{"compound": "TaNb₃V₂C₃", "space_group": "#156", "method": "rVV10", "DOS near EF (about ±0.2 eV) [states/eV per atom]": 0.485}
{"compound": "Zr3ZnN", "space_group": "Pm-3m", "system": "on the lattice of Ti3ZnN", "method": "MS1", "DOS near EF (about ±0.2 eV) [states/eV per atom]": 0.424}
{"compound": "L10 TaIr", "method": "LAK", "DOS near EF (about ±0.2 eV) [states/eV per atom]": 0.720, "average band velocity magnitude at EF [10⁵ m/s]": 6.310}
{"compound": "Sr₂SCl₂", "space_group": "#166", "method": "B1WC", "calculated E_gap [eV]": 4.89}
{"compound": "ordered Si₀.₅Sn₀.₅", "space_group": "#38", "method": "DFT-LDA", "remark": "without LO-TO splitting", "maximum zone-center phonon frequency (no LO-TO splitting) [cm-1]": 401}
{"compound": "ordered LaTa₁.₅Nb₀.₅Ir₂", "space_group": "#21", "method": "r²SCAN", "heat of formation [eV per atom]": -0.67}
{"compound": "NiSn", "space_group": "#194", "system": "+1.5% strain along [0001], no Poisson relaxation", "method": "PET-MAD-S 1.6 (machine-learned potential)", "remark": "without LO-TO splitting", "maximum zone-center phonon frequency (no LO-TO splitting) [cm-1]": 243}
{"compound": "Au₂HgSiSe₄", "space_group": "#121", "method": "DFT-LDA", "volume per atom [Å^3/atom]": 24.4}
{"compound": "ZrNiGe", "space_group": "P63mc", "method": "GGA-PBEsol", "remark": "doubtful", "room-temperature resistivity [μΩ cm]": 43.6}
{"compound": "TaTi₃C₂N₂", "space_group": "#156", "method": "r²SCAN", "phonon-limited basal-plane resistivity at 300 K [μΩ cm]": 32.28, "c-axis resistivity due to electron-phonon scattering at 300 K [μΩ cm]": 25.51, "λ": 0.420, "electronic mean free path ℓ at 300 K [nm]": 5.782}
{"compound": "ordered Ti₀.₂Zr₀.₈", "space_group": "#166", "method": "GGA-PBEsol", "ρ_calc [g/cm^3]": 6.596, "mean nearest-neighbour distance [angstrom]": 2.964, "cell parameter a [angstrom]": 4.886, "cell length c [angstrom]": 15.08, "mean Zr-site bond distance (CN = 8) [angstrom]": 3.007}
{"compound": "LaZrGe", "space_group": "Fmmm", "method": "HSE", "calculated E_gap [eV]": 0.00}
{"compound": "LiRuO₃", "space_group": "#11", "method": "optPBE-vdW", "heat of formation [eV per atom]": -1.46}
{"compound": "Rh₂CuGe", "space_group": "#123", "method": "PET-OMat-S (machine-learned potential)", "heat of formation [eV per atom]": -0.28}
{"compound": "In7N2P4As", "space_group": "R3m", "system": "-1.5% uniaxial strain along [11-20]", "method": "r2SCAN+D4", "elastic strain energy [meV per atom]": 1.393, "applied uniaxial stress (σ > 0 for tension) [GPa]": -1.359}
{"compound": "rocksaline MgMoN₂", "system": "+3% equibiaxial strain in (101̄0)", "method": "PET-OMAD-S (machine-learned potential)", "remark": "without LO-TO splitting", "maximum zone-center phonon frequency (no LO-TO splitting) [cm-1]": 750}
{"compound": "ordered K₀.₅Na₀.₅CsSe", "space_group": "#99", "method": "HSE", "volume per atom [Å^3/atom]": 41.2}
{"compound": "Pt2CuAs", "space_group": "Fm-3m", "method": "r2SCAN-L", "heat of formation [eV per atom]": -0.01}
{"compound": "Ga₃BAsBi₃", "space_group": "#8", "method": "r²SCAN", "ρ_calc [g/cm^3]": 7.239, "mean nearest-neighbour distance [angstrom]": 2.372, "cell parameter a [angstrom]": 8.426, "b [angstrom]": 8.484, "cell length c [angstrom]": 7.220, "β (conventional cell) [deg]": 125.0}
{"compound": "Ba₂CaSiO₅", "space_group": "#111", "method": "r2SCAN+D4", "remark": "doubtful: the cell and its end members may not have kept one structure", "enthalpy of mixing ΔH_mix from the P4̄3m end members Ba₃SiO₅ and Ca₃SiO₅ [meV per atom]": 61.56}
{"compound": "SnHfO₃", "space_group": "#160", "method": "r²SCAN", "remark": "without LO-TO splitting", "maximum zone-center phonon frequency (no LO-TO splitting) [cm-1]": 598}
{"compound": "Al₃BP₄", "space_group": "#160", "method": "HISS", "volume per atom [Å^3/atom]": 18.1}
{"compound": "ScZn₂SbO₆", "space_group": "#146", "method": "r²SCAN", "reciprocal of the direction-averaged inverse hole effective mass [m_e]": 3.385}
{"compound": "ZnAl₄Sb₄S", "space_group": "#160", "method": "HSE", "min. optical phonon freq. at Γ (imag. as negative) [cm-1]": 39.94}